First-principles data

HSE06-D3(BJ)//r2SCAN+rVV10 gives the etch step (*Si)2Si(OH)2 + OH(g) → (*Si)Si(OH)3 + *Si• (OH• breaking the Si-Si back bond; once the site has reacted with 1 H2O) on Si(111) with a full layer of H, one on each top Si atom (1.15 nm² surface cell) (remark: not checked against measurements; the path was followed in a higher electronic state) a reaction energy with the separated reactants as the zero of energy of -2.76 eV.

RPBE//rev-vdW-DF2 gives the reaction BF* + H* → HF* + B* on Rh(100) (remark: not checked against measurements) a reaction energy relative to isolated adsorbed species, without coadsorbate interactions of 1.26 eV.

rev-vdW-DF2 gives Ru(CH3CH(CH2)CH3)Cl3* → RuCl3* + CH3CH(CH2)CH3* on the Al/Ru-terminated RuAl(110) surface (remark: this method puts whole depositions too far uphill) a reaction energy relative to isolated adsorbed species, without coadsorbate interactions of 0.36 eV.

optB88-vdW//rev-vdW-DF2 predicts that the reaction Ir(hfac)(CO)2* → Ir(hfac)(CO)* + CO* on Ir(100) (hfac: hexafluoroacetylacetonate) (remark: this method puts whole depositions too far uphill; a bond is so stretched that an adsorbate may be little more than its pieces) has a reaction energy relative to isolated adsorbed species, without coadsorbate interactions of -0.78 eV.

RPBE//rev-vdW-DF2 gives AlClI* → AlCl* + I* on the Al-terminated D0₂₃ ZrAl3(110) surface (remark: this method puts whole depositions too far uphill) a reaction energy relative to isolated adsorbed species, without coadsorbate interactions of -0.06 eV.

RPBE//rev-vdW-DF2 predicts that the surface step Si(CH3)(CHCH2)* → SiCHCH2* + CH3* on aluminum/copper-terminated θ-CuAl2(101) (remark: not checked against measurements; the surface itself rearranges) has a reaction energy relative to isolated adsorbed species, without coadsorbate interactions of 0.18 eV.

RPBE//rev-vdW-DF2 gives the reaction HfHCp(NH)* → HfH(NH)* + (Cp)* on Hf/N-terminated HfN(100) (remark: this method puts whole depositions too far uphill) a reaction energy relative to isolated adsorbed species, without coadsorbate interactions of 1.26 eV.

RPBE//rev-vdW-DF2 gives the reaction C2H2* → 2 CH* on Al-terminated NiAl(100) (remark: not checked against measurements) a reaction energy relative to isolated adsorbed species, without coadsorbate interactions of -0.23 eV.

optB88-vdW//rev-vdW-DF2 predicts that Mo(NH3)(PF3)4* → Mo(NH3)(PF3)3* + PF3* on the Mo/N-terminated β-Mo2N(001) surface (remark: this method puts whole depositions too far uphill) has a reaction energy relative to isolated adsorbed species, without coadsorbate interactions of -1.11 eV.